First-principles data

Au1 Pt1 (space group Pmmn) | HISS (remark: doubtful: it includes the strain energy of another functional's geometry) | ΔE relative to the CuPt-type structure: 39.35 meV per atom
Ag1 Pd1 (space group P-6m2) | RPA@r²SCAN | ΔE relative to the CuPt-type structure: 32.60 meV per atom